With PBEsol, we obtain for CrCo3 (I4/mmm, no. 139) (remark: doubtful; without LO-TO splitting) a top zone-centre optical mode of 268 cm-1. Calculations on TaIrZn2 (I-4m2, no. 119) with HSEsol yield a calculated band gap Eg of 0.43 eV. With PBEsol, we obtain for the (001) facet of VGe (P2_13, no. 198) (4.8 Å thick) a surface energy σ of 1.73 J/m^2. Calculations on a two-dimensional (2D) nanosheet of ordered Hf0.25Zr0.75S2 with r2SCAN yield an electron affinity (EA) of 5.24 eV. With PBEsol, we obtain for SrLa2Ag (P4mm, no. 99) an electronic density of states near the Fermi level (within about 0.2 eV) of 1.255 states/eV per atom. With WC, we obtain for Pb3SnS4 (P-1, no. 2) a calculated E_gap (HOMO-LUMO) of 0.026 eV. With TASK, we obtain for a nitrogen-for-oxygen substitution (NO) (site 2 of 4) in Na2BSO4F3 (P-1, no. 2) (dopant: N, 12.5%) a net magnetic moment of the simulation cell (spin only) of 1 μ_B and a largest atomic spin magnetic moment of 0.595 μ_B. Calculations on TaIr2Ga (I4/mmm, no. 139) with PET-MAD-S 1.6 (machine-learned potential) (remark: without LO-TO splitting) yield a top zone-centre optical mode of 202 cm-1. Calculations on a cobalt-for-iron substitution (CoFe) in MnFe3Si4 (R3, no. 146) (1 in every 12 substituted) with r2SCAN yield an electronic density of states near the Fermi level (within about 0.4 eV) of 0.513 states/eV per atom, an electron spin polarization in an energy window around EF of -53.07 %, a net magnetic moment of the simulation cell (spin only) of 19.52 μ_B and a largest atomic spin magnetic moment of 2.387 μ_B. Calculations on Cd substituting for Ti in Ba3Ti2O6 (I4/mmm) (1 in 6) with r2SCAN (remark: doubtful: the average over energy may be far from the value at the Fermi level itself, and can even change the other way) yield an electronic density of states near the Fermi level (within about 0.4 eV) of 0.228 states/eV per atom. With PBEsol, we obtain for a neutral C vacancy in TaNbInC (P-6m2) (32-atom cell) an electronic density of states near the Fermi level (within about 0.4 eV) of 0.455 states/eV per atom. With PET-MAD-S 1.6 (machine-learned potential), we obtain for neutral silicon on the gold site (SiAu) in Ba2AuSi (R3m, no. 160) (28-atom cell, μi = μi(pure element)) an E_f of 0.83 eV.